First-principles data

Calculations on a sheet of Zr₄Te₃SSe₄ with hybrid DFT (HSE06) (remark: doubtful: it includes the strain energy of another functional's geometry) yield a mixing enthalpy ΔH_mix with respect to ZrSSe and ZrTeSe in the same 2D structure of -0.652 meV atom⁻¹.